With MACE-MPA-0+D3(BJ) (machine-learned potential), we obtain for CaMgMo2O8 [P422] (remark: doubtful: the cell and its end members may not have kept one structure) an energy relative to the composition-weighted average of CaMoO4 and MgMoO4 in their P4/nbm forms of 19.05 meV/atom.
With PET-OMat-S (machine-learned potential), we obtain for the (100) surface of Ru2Ni3Al5 [Cmmm] (4.1 Å film) a surface formation energy of 1.9 J m⁻².
Calculations on a neutral Sn-on-In antisite (site 2 of 4) in In9GaSn2 [P4/mmm] (24-atom cell, from the pure elements) with r2SCAN+rVV10 yield an E_f of 0.1 eV.
Calculations on Hf2PtNiSi2 (11-20) [R3m] (10.4 Å thick) with HSE06 (remark: doubtful: it includes the strain energy of another functional's geometry) yield a surface formation energy of 2.4 J m⁻².
Calculations on the Si_Ge defect in Sr2AlGeAs [P-1] (1/6 substitution) with B3LYP yield a calculated max. energy gap near EF of 1.025 eV and a calculated HOMO-LUMO energy gap ΔEHL of 1.025 eV.
Calculations on HfNb2AlC2 [P6_3/mmc] with PBEsol+SOC yield a D(E) averaged from about 0.4 eV below to about 0.4 eV above EF of 0.304 states/eV per atom.
With WC, we obtain for Ti3Ru [P4/mmm] a D(E) averaged from about 0.2 eV below to about 0.2 eV above EF of 1.280 states/eV per atom and a ⟨vF⟩ of 2.765 10⁵ m/s.
Calculations on Ti4NbGa3 (101) [I4/mcm] (11.2 Å thick) with r²SCAN yield a mean nearest-neighbour (NN) spacing of 2.632 Å, a distance between the top and bottom atomic planes of the slab of 9.959 Å and a minimum atomic pair distance r_min of 2.494 Å.